lead cyanamide (PbCN2) (Pnma) by r2SCAN+rVV10 → formation energy from the elements 0.03 eV per atom
BaSr2As2 (P-3m1), element: Sr by a learned potential, harmonic, on a structure that the potential relaxed and DFT didn't → lowest Γ-point optical phonon frequency from a machine-learned potential (negative if imaginary) 73 cm-1, maximum phonon frequency at Γ from a machine-learned interatomic potential (no NAC) 165 cm-1, minimum phonon frequency over cell-doubling q-points with a machine-learned interatomic potential (negative values denote imaginary frequencies) 40 cm-1, wavenumber of the largest imaginary mode from a machine-learned force field (written as negative, 0 if absent) 0 cm-1, upper limit of the phonon spectrum predicted by an ML potential 197 cm-1, MLIP-predicted mean phonon wavenumber 109 cm-1
KBBr4 (Pnna) by HSE06 → calculated band-gap energy 5.26 eV
SrCu2O2 (I41/amd) by a calculation of effective masses (r2SCAN on HSE06's structure, without spin-orbit coupling) → ⟨mh*⟩ (r²SCAN) 2.04 m₀, electron DOS mass 1.31 m₀, smallest principal value of the conduction-band effective mass tensor 0.61 m₀, effective electron mass mn* in the direction of largest mass 1.18 m₀, interband spacing to the next-higher band at the electron band edge 0.02 eV, DOS effective mass md* for holes 3.59 m₀